According to ωB97M-V//ωB97X-D3(BJ), WCl(OH)⁺ → W(OH)⁺ + Cl (gas phase) (remark: not checked against measurements) has an E_diss at 0 K of 4.70 eV.

At the ωB97M-V//ωB97X-D3(BJ) level, the gas-phase dissociation AlH3(py)⁻ → AlH2(py)⁻ + H (py: pyridine) (remark: not checked against measurements; a ground state's spin is unsure; spin-contaminated) shows an E_diss at 0 K of 3.71 eV.

At the ωB97M-V//ωB97X-D3(BJ) level, the breakup of the free negative ion CF3NO⁻ into CF3N⁻ and O fragments (parent molecule: trifluoronitrosomethane) (remark: not checked against measurements) shows an E_diss at 0 K of 4.44 eV.

At the ωB97M-V//ωB97X-D3(BJ) level, the gas-phase dissociation Ga(NMe2)3⁺ → Ga(NMe2)2 + NMe2⁺ (remark: not checked against measurements; a ground state's spin is unsure; the ion is taken intact, though it has a lower isomer) shows an E_diss at 0 K of 4.66 eV.